According to binary-encounter-Bethe (BEB) theory on G0W0 levels//ωB97X-D3(BJ), gaseous Zn(NEtMe) (name: (ethylmethylamido)zinc) (remark: not checked against measurements) has an electron-impact TICS at 8 eV of 0.0762 Å², an electron-impact TICS at 10 eV of 0.744 Å², an electron-impact TICS at 12 eV of 1.41 Å², an electron-impact TICS at 15 eV of 2.92 Å², an electron-impact TICS at 20 eV of 5.93 Å² and an electron-impact TICS at 30 eV of 10.3 Å².
According to binary-encounter-Bethe (BEB) theory on G0W0 levels//ωB97X-D3(BJ), gaseous Te(NH2)(NHtBu) (name: amido(tert-butylamido)tellurium) (remark: not checked against measurements) has an electron-impact TICS at 8 eV of 0.0280 Å², an electron-impact TICS at 10 eV of 0.892 Å², an electron-impact TICS at 12 eV of 2.09 Å², an electron-impact TICS at 15 eV of 4.70 Å², an electron-impact TICS at 20 eV of 9.75 Å² and an electron-impact TICS at 30 eV of 16.7 Å².
According to binary-encounter-Bethe (BEB) theory on G0W0 levels//ωB97X-D3(BJ), gaseous Mo(CO)4(py) (name: tetracarbonyl(pyridine)molybdenum) (remark: not checked against measurements) has an electron-impact TICS at 8 eV of 0.468 Å², an electron-impact TICS at 10 eV of 1.77 Å², an electron-impact TICS at 12 eV of 3.11 Å², an electron-impact TICS at 15 eV of 5.70 Å², an electron-impact TICS at 20 eV of 12.1 Å² and an electron-impact TICS at 30 eV of 21.7 Å².
According to binary-encounter-Bethe (BEB) theory on G0W0 levels//ωB97X-D3(BJ), gaseous Mo(NMe2) (name: (dimethylamido)molybdenum) (remark: not checked against measurements) has an electron-impact TICS at 8 eV of 0.408 Å², an electron-impact TICS at 10 eV of 1.75 Å², an electron-impact TICS at 12 eV of 3.15 Å², an electron-impact TICS at 15 eV of 5.25 Å², an electron-impact TICS at 20 eV of 8.74 Å² and an electron-impact TICS at 30 eV of 13.1 Å².
According to binary-encounter-Bethe (BEB) theory on G0W0 levels//ωB97X-D3(BJ), gaseous Sn(NEtMe)4 (name: tetrakis(ethylmethylamido)tin) (remark: not checked against measurements) has an electron-impact TICS at 8 eV of 0.0494 Å², an electron-impact TICS at 10 eV of 1.40 Å², an electron-impact TICS at 12 eV of 3.07 Å², an electron-impact TICS at 15 eV of 8.06 Å², an electron-impact TICS at 20 eV of 19.4 Å² and an electron-impact TICS at 30 eV of 35.7 Å².
According to binary-encounter-Bethe (BEB) theory on G0W0 levels//ωB97X-D3(BJ), gaseous Mo(allyl)3 (name: tris(allyl)molybdenum) (remark: not checked against measurements) has an electron-impact TICS at 8 eV of 0.358 Å², an electron-impact TICS at 10 eV of 1.90 Å², an electron-impact TICS at 12 eV of 4.00 Å², an electron-impact TICS at 15 eV of 7.92 Å², an electron-impact TICS at 20 eV of 15.0 Å² and an electron-impact TICS at 30 eV of 24.6 Å².
At the binary-encounter-Bethe (BEB) theory on G0W0 levels//ωB97X-D3(BJ) level, gaseous Cu(nacnac)(SMe2) (name: (dimethyl sulfide)(N,N'-dimethyl-2,4-pentanediiminato)copper) (remark: not checked against measurements) shows an electron-impact TICS at 8 eV of 0.658 Å², an electron-impact TICS at 10 eV of 1.85 Å², an electron-impact TICS at 12 eV of 3.46 Å², an electron-impact TICS at 15 eV of 7.01 Å², an electron-impact TICS at 20 eV of 15.1 Å² and an electron-impact TICS at 30 eV of 26.8 Å².
According to binary-encounter-Bethe (BEB) theory on G0W0 levels//ωB97X-D3(BJ), gaseous Ru(CO)4(PMe3) (name: tetracarbonyl(trimethylphosphine)ruthenium) (remark: not checked against measurements) has an electron-impact TICS at 8 eV of 0.122 Å², an electron-impact TICS at 10 eV of 0.972 Å², an electron-impact TICS at 12 eV of 2.21 Å², an electron-impact TICS at 15 eV of 4.36 Å², an electron-impact TICS at 20 eV of 10.8 Å² and an electron-impact TICS at 30 eV of 20.6 Å².
According to binary-encounter-Bethe (BEB) theory on G0W0 levels//ωB97X-D3(BJ), gaseous Pt(CO)3(SMe2) (name: tricarbonyl(dimethyl sulfide)platinum) (remark: not checked against measurements) has an electron-impact TICS at 8 eV of 0.0121 Å², an electron-impact TICS at 10 eV of 0.843 Å², an electron-impact TICS at 12 eV of 2.19 Å², an electron-impact TICS at 15 eV of 4.40 Å², an electron-impact TICS at 20 eV of 9.68 Å² and an electron-impact TICS at 30 eV of 17.8 Å².
At the binary-encounter-Bethe (BEB) theory on G0W0 levels//ωB97X-D3(BJ) level, gaseous Y(NMe2)3 (name: tris(dimethylamido)yttrium) (remark: not checked against measurements) shows an electron-impact TICS at 8 eV of 0.139 Å², an electron-impact TICS at 10 eV of 1.43 Å², an electron-impact TICS at 12 eV of 3.15 Å², an electron-impact TICS at 15 eV of 6.39 Å², an electron-impact TICS at 20 eV of 13.4 Å² and an electron-impact TICS at 30 eV of 23.1 Å².
According to binary-encounter-Bethe (BEB) theory on G0W0 levels//ωB97X-D3(BJ), gaseous ZrF2(NMe2) (name: (dimethylamido)difluorozirconium) (remark: not checked against measurements) has an electron-impact TICS at 8 eV of 0.208 Å², an electron-impact TICS at 10 eV of 0.667 Å², an electron-impact TICS at 12 eV of 1.26 Å², an electron-impact TICS at 15 eV of 2.38 Å², an electron-impact TICS at 20 eV of 5.45 Å² and an electron-impact TICS at 30 eV of 9.99 Å².
According to binary-encounter-Bethe (BEB) theory on G0W0 levels//ωB97X-D3(BJ), gaseous Pd(allyl) (name: (allyl)palladium) (remark: not checked against measurements) has an electron-impact TICS at 8 eV of 0.251 Å², an electron-impact TICS at 10 eV of 1.16 Å², an electron-impact TICS at 12 eV of 2.45 Å², an electron-impact TICS at 15 eV of 4.59 Å², an electron-impact TICS at 20 eV of 8.00 Å² and an electron-impact TICS at 30 eV of 12.5 Å².
According to binary-encounter-Bethe (BEB) theory on G0W0 levels//ωB97X-D3(BJ), gaseous MnCp(C2Me2)(CO) (name: (2-butyne)(carbonyl)(cyclopentadienyl)manganese) (remark: not checked against measurements; a ground state's spin is unsure) has an electron-impact TICS at 8 eV of 0.238 Å², an electron-impact TICS at 10 eV of 1.08 Å², an electron-impact TICS at 12 eV of 2.56 Å², an electron-impact TICS at 15 eV of 5.22 Å², an electron-impact TICS at 20 eV of 11.4 Å² and an electron-impact TICS at 30 eV of 20.5 Å².
According to binary-encounter-Bethe (BEB) theory on G0W0 levels//ωB97X-D3(BJ), gaseous Mn(O2CH) (name: (formato)manganese) (remark: not checked against measurements) has an electron-impact TICS at 8 eV of 0.0627 Å², an electron-impact TICS at 10 eV of 0.403 Å², an electron-impact TICS at 12 eV of 0.769 Å², an electron-impact TICS at 15 eV of 1.65 Å², an electron-impact TICS at 20 eV of 3.32 Å² and an electron-impact TICS at 30 eV of 5.81 Å².